[DD-PBE0 on HSE06 geometries] wurtzite aluminum nitride [P63mc], Ca–Ti defect pair (CaAl–TiAl), charge +1, spin 1/2, about C1 symmetry, nucleus: Al with 4 N at 1.86 to 1.94 Å, 1.94 Å from the atom with the most spin: aluminum-27 nuclear quadrupole coupling eQV_zz/h = 9.62 MHz, net spin within the atom's Voronoi cell = -0.001 electrons